Computed values

rev-vdW-DF2 run on Si2H6(ads) on Rh(211) with an initial acetylacetonate coverage of 1.7 per nm², 1.78 nm² cell, acac: acetylacetonate (remark: it may split as it lands) finished: longest Si-H bond length in the adsorbate = 1.50 Å, intra-adsorbate Si–Si bond length = 2.35 Å
rev-vdW-DF2 run on SiH4 adsorption on the Ru/Si-terminated CsCl-type RuSi(110) surface bearing 12.3 F per nm², surface cell area 0.97 nm² (remark: the surface itself rearranges; the layer rearranges into a lower form than its reference; an adsorbed state may be short-lived; only a state on top of the layer, and a chemisorbed one may have been missed; it may split as it lands; the layer has a lower arrangement that the search missed; may include a further rebuilding of the surface) finished: longest Si-H bond length in the adsorbate = 1.50 Å
rev-vdW-DF2 run on SiH4 adsorbed on silicon-terminated TaSi2(10-12) after deposition of 11.8 at./nm² of silicon, surface cell area 1.53 nm² finished: longest Si-H bond length in the adsorbate = 1.50 Å